First-principles data

Task: estimate the RPBE result for a (110) slab of telluropalladinite (Pd₉Te₄).
Answer: adsorption energy of H by RPBE 0.06 eV, adsorption energy of CO by RPBE -0.955 eV and adsorption energy of H less that of CO by RPBE 1.02 eV

Q: What does r2SCAN give for tetragonal Sc₂MgSi₂ [#127]?
A: The formation energy is -0.71 eV per atom.

Task: estimate the RPBE result for the (001) surface of Ni2CuB [C2/m].
Answer: adsorption energy of H by RPBE -0.48 eV

Q: What does r2SCAN give for a (10-1) slab of monoclinic Ba₄SrSn₁₁O₁₆ [#6]?
A: The surface energy is 0.43 J/m².